Ti4C [R3m] was studied in DFT (r2SCAN), where its volume equals 15.0 Å³/atom.

Within r²SCAN+rVV10, CaLi2B6Te2 [Aea2] is found to have a volume of 16.1 Å³/atom.